atomic Cl on the Ru(10-11) surface, 1.5 Cl atoms/nm², most stable site by rev-vdW-DF2 → height of the chlorine atom over the uppermost atoms of the pristine surface 1.79 angstrom, Cl–Ru nearest-neighbour distance 2.43 angstrom, QTAIM charge of Cl -0.42 e
Ti(0001) with Cl at the transition state for inward diffusion, 1.9 Cl atoms/nm², between its most stable site up to 2.15 Å deep and that 2.15 to 4.3 Å deep by rev-vdW-DF2 (remark: magnetic, but relaxed without spin; a whole plane shifted sideways, so it may depend on the slab's size) → height of the chlorine atom over the uppermost atoms of the pristine surface -2.15 angstrom, Cl–Ti nearest-neighbour distance 2.23 angstrom, QTAIM charge of Cl -1.24 e